We ran r²SCAN on the yttrium indium silicide Y6InSi2 in Immm and found that its E_form is -0.62 eV atom⁻¹. When NaCo2Mo2O10H3 in C2/m is calculated with r2SCAN+U shifted to the HSE06 gap, the real part of the refractive index for E ∥ b at 589 nm is 1.99, the index of refraction at 589 nm for light polarized 15° from the c-axis is 2.01 and the refractive index n at 40° from [100] (λ = 589 nm) is 2.11. When Ba3Lu2WO9 in P-3m1 is calculated with r²SCAN, the energy separation ΔE to the next valence band is 0.00 eV. We ran r²SCAN on the silver nickel chromium sulfide Ag2NiCr2S6 in C2/m and found that its electric field gradient (EFG) V_zz at silver nuclei is -19.9 ×10²¹ V/m², its Ag quadrupolar asymmetry parameter η_Q is 0.08, its electric field gradient (EFG) V_zz at nickel nuclei is 1.64 ×10²¹ V/m², its Ni quadrupolar asymmetry parameter η_Q is 0.13, its magnitude of C_Q(Ni) is 6.41 MHz and its highest Ni NQR frequency is 3.21 MHz. We ran r2SCAN+U on the silver iron indium oxide Ag2FeInO4 in P-3m1 and found that its 11 component of the elastic stiffness tensor in Voigt notation is 195 GPa, its 12 component of the elastic stiffness tensor in Voigt notation is 81.0 GPa, its 13 component of the elastic stiffness tensor in Voigt notation is 90.3 GPa, its 33 component of the elastic stiffness tensor in Voigt notation is 360 GPa, its 44 component of the elastic stiffness tensor in Voigt notation is 10.2 GPa and its 14 component of the elastic stiffness tensor in Voigt notation is 0.4 GPa. When intermetallic YFeNi4 in P-6m2 is calculated with r²SCAN, the N(E_F) is 0.72 per eV per atom. When intermetallic Hf2Pd3Cu2 in C2/m is calculated with r²SCAN, the bare plasma frequency ω_pl is 3.74 eV, the r.m.s. Fermi speed is 4.87 ×10⁵ m/s, the ρλ is 18.3 ×10⁻¹⁶ Ω m², the minimum unscreened plasma frequency is 3.00 eV, the Drude plasma energy (maximum over directions) is 4.29 eV and the ρ × λ (best axis) is 13.8 ×10⁻¹⁶ Ω m². We ran r2SCAN+U+rVV10 on Ti2VCl6 in C2/m and found that its mean local plus induced spin moment per Ti atom is 2 μB and its mean local plus induced spin moment per V atom is 3 μB.